Simulation summary

reaction Co(Me-amd)* → Co(CH3NC(CH3)NCH2)* + H* on Al/Co-terminated CoAl(110), Me-amd: N,N'-dimethylacetamidinate by rev-vdW-DF2 => TS C···H distance (bond cleavage) 1.45 Å, magnitude of the imaginary frequency at the transition state in the rigid-slab approximation 716 cm^-1, net atomic Bader charges summed over the adsorbate in the transition state -0.99 e, ZPE correction to the forward barrier -0.13 eV
bare α-Al₂O₃ (0001) substrate, surface Al atom (bonded to 3 O, and to N of the adsorbate; 0.4 Å above the adsorbate-free surface's top heavy atom) beside intact adsorbed SiMe3(NMe2), surface concentration Γ = 0.73 nm⁻² by r2SCAN on r2SCAN+rVV10 geometries => Bader charge on Al in the ground state 2.46 e, Bader charge on Al in the core-hole state, including the charge of the hole 2.92 e
uncovered (010) face of NiSi in the Pnma axis convention where b is the smallest lattice constant, etch step CH3Cl(g) → CH3 (on 1 Si) + Cl (on 1 Si) (CH3Cl breaking its C-Cl bond), A = 1.13 nm² per surface cell by RPBE//r2SCAN+rVV10 (remark: not checked against measurements; the surface is metastable, as it has a lower form) => binding energy of the reactant on the surface before reaction (negative if bound) 0.07 eV, reaction energy ΔE_r from the isolated reactants to the product -2.11 eV
gaseous Rh(OH)2, name: dihydroxorhodium by ωB97M-V//ωB97X-D3(BJ) => Rh 4d component of the MO hosting the attached electron after geometry relaxation of the anion 61 %, Rh 5s component of the MO hosting the attached electron after geometry relaxation of the anion 32 %, O 2p component of the MO hosting the attached electron after geometry relaxation of the anion 5 %, root-mean-square (RMS) radius of the orbital occupied by the extra electron in the geometry-optimized anion 1.4 Å
loss of H from cyclo[C(C(C)(CH₃))CHCHC(CH₂)CHCH]* to the surface, giving cyclo[C(C(C)(CH₃))CHCC(CH₂)CHCH]* + H*, on Ru(0001) by rev-vdW-DF2 (remark: this method missed its lab check) => activation energy from the adsorbed reactant 0.89 eV
Si₂N₂O (disilicon dinitride oxide) (Cmc2₁), Vac_Si-O_N associate, charge 0, spin 1/2, about C1 symmetry, nucleus: N with 1 N at 1.39 Å and 2 Si at 1.85 to 1.93 Å, with the most spin by r2SCAN on HSE06 geometries => e²Qq/h (¹⁴N) 3.91 MHz, Voronoi atomic spin population ρ 0.535 electrons
dehydrated amorphous SiO₂ with strained, exposed Si sites and 1.4 free OH/nm², O atom (in CO2; bonded to C, and to Si of the surface) of reacted CO2 (inserted into a surface Si-O bond), surface concentration Γ = 0.69 nm⁻² by r2SCAN ΔSCF on r2SCAN+rVV10 geometries (remark: its lab check passed, but had no case like this; one small patch, and a learned potential made the glass; the surface is metastable, as it has a lower form; other products may be lower) => oxygen 1s ionisation energy referred to the adsorbate-free surface's vacuum level after calibration against a single measured line 539.00 eV, O 1s core-level shift with respect to the substrate line 0.83 eV, initial-state O 1s chemical shift referenced to the substrate signal 0.61 eV, O 1s XPS shift due to final-state effects, measured from the substrate's own peak 0.22 eV
diamond cubic silicon, Oᵢ-Se_Si associate, total spin moment of 1 μB in the +1 charge state and 0 μB in the 0 charge state by DFT (r2SCAN) (remark: such barriers missed their lab check, and real ones can be far lower) => non-radiative electron-capture barrier by Marcus theory, starting from charge state +1 0.26 eV
initially clean bixbyite In₂O₃(111) with 5.1 O atoms per nm² each replaced by 2 Br, A = 1.78 nm² per surface cell by r2SCAN+rVV10 (remark: a rebuilt layer, which a real surface needn't reach) => mean Bader charge per added bromine atom bonded to 1 In -0.50 e, d_Br-In (avg.), added Br bound to 1 In 2.473 Å
NaCl-type SrO–BaO superlattice with (110) orientation, 1/1 cation-plane stacking, stress-free, P4mm, pseudocubic a ≤ b by PBEsol on r2SCAN+rVV10 geometries (remark: not checked against measurements) => average Born effective charge of Sr along the a axis 2.45 e, mean Sr BEC along b 2.45 e, average Born effective charge of Sr along the c axis 2.51 e, average Born effective charge of Ba along the a axis 2.77 e, mean Ba BEC along b 2.77 e, average Born effective charge of Ba along the c axis 2.68 e
fluorinated m-HfO₂(1̄11) slab with F coverage of 18.3 nm⁻², one impact of a neutral 15 eV Ar atom, incidence: normal, impact parameters: 1.14 Å (F, 1.0 Å above origin) and 1.30 Å (Hf, 0.5 Å below origin), slab temperature: 0 K, depth origin: topmost host atom, positive downward by r2SCAN molecular dynamics (remark: the total energy wasn't well conserved; one trajectory, not a mean) => kinetic energy of the target slab 1.3 fs into the simulation 0.00 eV, kinetic energy of the target slab 8.9 fs into the simulation 0.00 eV, kinetic energy of the target slab 16.7 fs into the simulation 0.06 eV, kinetic energy of the target slab 25.1 fs into the simulation 1.57 eV, kinetic energy of the target slab 35.6 fs into the simulation 3.27 eV, kinetic energy of the target slab 52.1 fs into the simulation 6.58 eV
clean (110) facet of Mo, reaction MoCp2H2 → C10H11Mo* + H* (by C-H scission; MoCp2H2 = bis(cyclopentadienyl)dihydridomolybdenum) at a full inhibitor layer of (dimethylamino)trimethylsilane (bound by SiMe3(NMe2) → SiC5H14N* + ½ H2; 2.0 per nm²), at a gas pressure of 10 Pa, in a 1.54 nm² simulation cell by transition-state theory on rev-vdW-DF2//r2SCAN+rVV10 (remark: not checked against measurements; from a constrained structure, not a true saddle; the inhibitors move aside, over an unknown barrier; the top may be a constrained point on the way into the layer; with estimated vibrations) => log10(net TOF / s⁻¹) at 150 °C, without competing reactions -3.6, log10(net TOF / s⁻¹) at 250 °C, without competing reactions -3.2, log10(net TOF / s⁻¹) at 350 °C, without competing reactions -2.8